When tetragonal Mg3Zn3B2N6 [I4mm] is calculated with DFT (r2SCAN), the density is 4.260 g/cm3, the ⟨d_NN⟩ is 1.724 Å, the a is 4.346 Å, the c-axis length is 15.47 Å, the mean bond length at the Mg site for 4-fold coordination is 2.174 Å and the mean bond length at the Zn site for 4-fold coordination is 2.174 Å.

When rhombohedral BaSrLa2CoTe2O12 [R3] is calculated with hybrid DFT (HSE06), the density is 6.553 g/cm3, the ⟨d_NN⟩ is 2.059 Å, the a is 5.687 Å, the c-axis length is 27.39 Å, the mean bond length at the Ba site for 6-fold coordination is 2.735 Å and the mean bond length at the Sr site for 6-fold coordination is 2.595 Å.